Q: What does RPBE//rev-vdW-DF2 give for the reaction Si2H6* → 2 SiH3* on Ni-terminated δ-Ni2Si(100) (axes b < a < c) precovered with 5.7 CO per nm² (1.05 nm² cell) (remark: an adsorbate has partly split; it may split as it lands; the layer rearranges into a higher form than its reference, and a lower one may exist)?
A: The activation energy from the adsorbed reactant is 0.40 eV.

Task: estimate the hybrid DFT (HSE06) result for H_O in a-InWO (In:W = 5:1) (mean over 3 sites with 3 In around the site) (remark: a learned potential made the glass; not checked against measurements; leaves out levels buried in the valence band; some of its traps are shallow in r2SCAN, and may ionise in a larger cell).
Answer: filled KS defect level vs. CBM, q = -1 -1.05 eV

Task: estimate the PBEsol on r²SCAN geometries result for Si_W in a-Ni₅₅W₄₅ (mean over sites) (remark: not checked against measurements; a learned potential made the glass; only 1 site gave a value).
Answer: substitution energy relative to bulk Si and bulk W -0.95 eV

Task: estimate the HSE06 on r²SCAN+rVV10 geometries result for polar orthorhombic (Pca21) Hf0.5Zr0.5O2 with Ba on 3.12% of the cation sites and compensating vacancies on 1.56% of the O sites ((001) film at +1% biaxial strain, one quasi-random Zr16Hf15BaO63 cell, uniform polarization reversal through the tetragonal structure) (remark: the tetragonal structure is distorted).
Answer: calculated bandgap (at the transition state) 5.45 eV